Calculated properties

α-gallium nitride, Cu-for-Ga substitution (Cu_Ga), charge 0, spin 1, about Cs symmetry, nucleus: Ga with 4 N at 1.94 to 1.96 Å, 3.19 Å from the atom with the most spin, mean of 2 alike | DD-PBE0 on HSE06 geometries | nuclear quadrupole coupling constant (NQCC) of gallium-69 5.38 MHz | spin density integrated over the atom's Voronoi cell 0.001 electrons
beta-Ga2O3 in C2/m, Na on Ga's site, charge -1, spin 1/2, on the Ga site with 6 O at a mean 2.00 Å, about C1 symmetry, nucleus: Ga with 4 O at 1.83 to 1.85 Å, 3.16 Å from the atom with the most spin | PBEsol on HSE06 geometries | nuclear quadrupole coupling constant (NQCC) of gallium-69 12.9 MHz | spin density integrated over the atom's Voronoi cell -0.002 electrons
monoclinic InGaZnO4 in P2/m, no. 10, Tc at the Ga position, Ga and Zn ordered in rows, charge +3, spin 1/2, about Cs symmetry, nucleus: Ga with 5 O at 1.84 to 2.09 Å, 3.44 Å from the atom with the most spin, mean of 2 alike | PBEsol on HSE06 geometries | nuclear quadrupole coupling constant (NQCC) of gallium-69 42.2 MHz | spin density integrated over the atom's Voronoi cell 0.001 electrons